Formula, Space group, System, Theory, Remark, Result, measured
WCo7, Fm-3m, +1% biaxial strain in the (001) plane, GGA-PBEsol, -, calculated band gap 0.0 eV, -
Al4GaNP4, Imm2, "+2% uniaxial strain along [001], other dimensions held", PET-OMat-S (machine-learned potential), -, "energy relative to the unstrained cell 3.016 meV/atom; uniaxial stress, positive in tension 2.566 GPa", -
In9SnBi2, P4/mmm, +1% biaxial strain in the (001) plane, GGA-PBEsol, -, volume 27 Å³ per atom, -
Cs2SeCl2Br4, I4/mmm, -, MACE-MPA-0+D3(BJ) (machine-learned potential), -, shear modulus (Hill average) 7.14 GPa; Young's modulus (Hill average) 18.04 GPa; Poisson's ratio (Hill average) 0.263; longitudinal speed of sound in a polycrystal 2.348 km/s; transverse speed of sound in a polycrystal 1.331 km/s; elastic Debye temperature 136.5 K, -
MgAgAlSe3, Cm, -, r²SCAN, -, energy of formation -1.0 eV per atom, -
In2GaAlN4, Imm2, +2% biaxial strain in the (001) plane, GLLB-SC, -, hole mass (harmonic mean over directions) 0.812 m_e, -
WAu7, I4/mmm, -, r²SCAN, doubtful: it includes the strain energy of another functional's geometry, energy of formation 0.3 eV per atom, -
MnBO3, R-3c, on the lattice of YbBO3, GGA-PBEsol, -, reflectance at 589 nm 12.36 %; refractive index at 589 nm 1.672; extinction coefficient at 589 nm 0.701; refractive index at 193 nm 1.518; extinction coefficient at 193 nm 0.447, -
LaCu2BiS4, P2/m, -, HSE, -, calculated smallest direct gap 1.478 eV, -
Lu2Ge2O5, P-3m1, -, r²SCAN, doubtful: it includes the strain energy of another functional's geometry, energy of formation -2.2 eV per atom, -
Ti4RuNiAl6, Imm2, -, OFR2, doubtful: it includes the strain energy of another functional's geometry, energy of formation -0.5 eV per atom, -
cubic SrHfO3, Pm-3m, started as Pm-3m, HSE06@PBE, -, calculated band gap 5.6 eV, band gap 6.1 eV (cubic perovskite)